Calculated properties

r2SCAN+rVV10 predicts that PTeSe3 (P2_1/c) has a selenium 4p band centre (filled states only, valence band top at zero) of -3.00 eV.